Sr11InSb9 [Iba2] | r²SCAN+rVV10 | number of 5s electrons per indium atom in filled states 1.2 | barycentre of the filled part of the In 5s band referenced to the valence band edge Ev -5.96 eV | number of 5p electrons per indium atom in filled states 2.1 | number of 5s electrons per antimony atom in filled states 1.8 | barycentre of the filled part of the Sb 5s band referenced to the valence band edge Ev -8.45 eV | number of 5p electrons per antimony atom in filled states 4.6
Ir3Zr2Y [P4/mmm, tetragonal] | r2SCAN | number of 4d electrons per yttrium atom in filled states 2.1 | centre of gravity of the occupied Y 4d states with respect to the Fermi energy -2.78 eV | number of 4d electrons per zirconium atom in filled states 2.9 | centre of gravity of the occupied Zr 4d states with respect to the Fermi energy -3.62 eV | number of 5d electrons per iridium atom in filled states 8.0 | centre of gravity of the occupied Ir 5d states with respect to the Fermi energy -3.25 eV
AlSiO3 [P-31m, trigonal] | r2SCAN | number of 3p electrons per aluminum atom in filled states 0.7 | barycentre of the filled part of the Al 3p band referenced to the valence band edge Ev -5.18 eV | number of 3p electrons per silicon atom in filled states 1.3 | barycentre of the filled part of the Si 3p band referenced to the valence band edge Ev -4.38 eV | number of 2p electrons per oxygen atom in filled states 5.2 | barycentre of the filled part of the O 2p band referenced to the valence band edge Ev -3.83 eV
Y6GeAs3S2 [C2/m, monoclinic] | r2SCAN | number of 4d electrons per yttrium atom in filled states 2.0 | number of 4s electrons per germanium atom in filled states 1.4 | centre of gravity of the occupied Ge 4s states with respect to the Fermi energy -8.16 eV | number of 4p electrons per germanium atom in filled states 3.2 | centre of gravity of the occupied Ge 4p states with respect to the Fermi energy -1.65 eV | number of 4s electrons per arsenic atom in filled states 1.5